Simulation summary

Cd substituting for Si (site 3 of 4) in 8H-SiC (P63mc) (12.5% Cd) was studied in TASK, where its calculated largest energy gap near the Fermi level equals 0.377 eV and its calculated HOMO-LUMO energy gap ΔE_HL equals 0.000 eV. When undoped SiC (8H, P63mc) is measured, the band gap is 2.86 eV (indirect, exciton gap).
Within HSE, a bismuth atom occupying a zirconium lattice site (BiZr) in ordered Hf₀.₇₅Zr₀.₂₅O₂ (I-42m, tetragonal) (1 in every 5 substituted) is found to have a calculated largest energy gap near the Fermi level of 3.497 eV, a calculated HOMO-LUMO energy gap ΔE_HL of 1.059 eV, a total spin moment m_s of the cell of 1 μ_B and a maximum spin magnetic moment on a single atom of 0.208 μ_B.
Al₇P₆As (R3m, rhombohedral) was studied in HSE, where its calculated largest energy gap near the Fermi level equals 1.994 eV and its calculated HOMO-LUMO energy gap ΔE_HL equals 1.994 eV.
Within HISS, a molybdenum atom occupying a zinc lattice site (MoZn) in ZnTe (1 in every 16 substituted) (remark: doubtful) is found to have a calculated largest energy gap near the Fermi level of 2.189 eV. Experiment gives undoped ZnTe (cubic, F-43m) a band gap of 2.26 eV (300 K).
A sulfur atom occupying an oxygen lattice site (SO) (site 3 of 4) in Rb₄CuSi₂O₇ (P-1, triclinic) (1 in every 14 substituted) was studied in DD-RSH-CAM, where its calculated largest energy gap near the Fermi level equals 6.137 eV, its calculated HOMO-LUMO energy gap ΔE_HL equals 6.137 eV, its total spin moment m_s of the cell equals 2 μ_B and its maximum spin magnetic moment on a single atom equals 0.840 μ_B.
Ca substituting for Mg (site 1 of 3) in Mg5Zn2O7 (Immm) (10% Ca) was studied in HSE, where its calculated largest energy gap near the Fermi level equals 4.719 eV and its calculated HOMO-LUMO energy gap ΔE_HL equals 4.719 eV.
Within HSE, ordered Mg₀.₅Hg₀.₅Te (P-4m2, tetragonal) is found to have a calculated largest energy gap near the Fermi level of 1.416 eV and a calculated HOMO-LUMO energy gap ΔE_HL of 1.416 eV.
Within HSE, a bismuth atom occupying a tellurium lattice site (BiTe) in Ga₂Se₂Te (I4₁md, tetragonal) (1 in every 6 substituted) is found to have a calculated largest energy gap near the Fermi level of 1.308 eV, a calculated HOMO-LUMO energy gap ΔE_HL of 1.308 eV, a total spin moment m_s of the cell of 1 μ_B and a maximum spin magnetic moment on a single atom of 0.364 μ_B.
Within HSE, Cd₃Zn₄S₃Te₄ (R3m, rhombohedral) is found to have a calculated largest energy gap near the Fermi level of 0.763 eV and a calculated HOMO-LUMO energy gap ΔE_HL of 0.763 eV.
Within HSE, a carbon atom occupying a nitrogen lattice site (CN) in Ca₂BeN₂ (I4/mmm, tetragonal) (1 in every 10 substituted) is found to have a calculated largest energy gap near the Fermi level of 1.050 eV, a calculated HOMO-LUMO energy gap ΔE_HL of 0.000 eV, a total spin moment m_s of the cell of 1 μ_B and a maximum spin magnetic moment on a single atom of 0.347 μ_B.
Within HSE, a neutral missing hafnium atom (VHf) (site 2 of 2) in Hf₂TiGeO₈ (P2, monoclinic) (36-atom host supercell) is found to have a calculated largest energy gap near the Fermi level of 2.156 eV and a maximum spin magnetic moment on a single atom of 1.204 μ_B.
O substituting for N (site 5 of 7) in Sc4InGa2N7 (I4mm) (14.3% O) was studied in HSE, where its calculated largest energy gap near the Fermi level equals 1.468 eV and its calculated HOMO-LUMO energy gap ΔE_HL equals 0.000 eV.